D022 Al₃Ta (applied [100]–[001] shear of +1.5%) was studied in GGA-PBEsol, where its mean density of states in a window of roughly ±0.2 eV centred on E_F equals 0.169 states/eV per atom, its avg. Fermi velocity v_F equals 3.274 10⁵ m/s, its total energy per atom referenced to zero strain equals 1.202 meV atom⁻¹ and its shear stress τ equals 1.649 GPa.